{"formula": "ordered Zr0.5Ti0.5O2", "case": "thin (110)-oriented layer, ~7 Å thick ({100} of the parent tetragonal lattice)", "xc": "HSE", "ionisation energy [eV]": 8.60}
{"formula": "Co2 Ni1 Rb2 S4 (110) surface", "sg": "Fmmm", "case": "t_film = 9.8 Å", "xc": "r²SCAN", "ionisation energy [eV]": 3.61}
{"formula": "SrZrPdTe3", "sg": "P21/m", "case": "(010) surface, 8.2 Å film", "xc": "BEEF-vdW", "ionisation energy [eV]": 4.63}
{"formula": "Bi1 Br6 Rh1", "case": "ultrathin sheet", "xc": "r²SCAN", "ionisation energy [eV]": 6.68}
{"formula": "ordered CdS0.75Se0.25 (010) surface", "sg": "C2/m", "case": "t_film = 7.7 Å", "xc": "DFT-LDA", "ionisation energy [eV]": 5.31}
{"formula": "As1 Ca1 Mg2 Sb1 (11-20) surface", "sg": "P3m1", "case": "t_film = 11.2 Å", "xc": "r2SCAN+rVV10", "ionisation energy [eV]": 4.60}
{"formula": "CdHg2Zn2Se5", "sg": "I-4m2", "case": "(100) surface, 6.3 Å film", "xc": "GGA-PBEsol", "ionisation energy [eV]": 5.36}
{"formula": "Pb3SnSe4", "sg": "I4/mmm", "case": "(100) surface, 15.2 Å film", "xc": "r²SCAN", "ionisation energy [eV]": 4.18}
{"formula": "Pb4 S5 Sn1 (100) surface", "sg": "C2/m", "case": "t_film = 12.0 Å", "xc": "HSE", "ionisation energy [eV]": 4.97}
{"formula": "hexagonal LaH3O3 (0001) surface", "case": "t_film = 5.7 Å", "xc": "r2SCAN+D3(BJ)+SOC", "ionisation energy [eV]": 5.73}
{"formula": "K1 La1 S2 (11-20) surface", "sg": "R-3m", "case": "t_film = 6.4 Å", "xc": "GGA-PBEsol", "ionisation energy [eV]": 4.17}
{"formula": "WMoSTe3", "sg": "P21/m", "case": "sheet, 1 layer", "xc": "HSEsol", "remark": "doubtful", "ionisation energy [eV]": 5.55}
{"formula": "HfSTe", "sg": "P3m1", "case": "sheet, 3 layers", "xc": "r²SCAN", "ionisation energy [eV]": 4.78}
{"formula": "brookite (TiO2)", "case": "(010) surface plane, t_film = 13.8 Å", "experimental value": "TiO2 (phase not stated): ionisation energy 7.3 eV", "xc": "HSE", "ionisation energy [eV]": 8.79}
{"formula": "Ag1 Cl6 Cr1 Tl2 (010) surface", "sg": "C2/m", "case": "t_film = 13.8 Å", "xc": "mBEEF", "ionisation energy [eV]": 7.19}
{"formula": "O3 Te1", "sg": "C2/m", "case": "ultrathin sheet, layer count 2", "xc": "TASK", "ionisation energy [eV]": 9.72}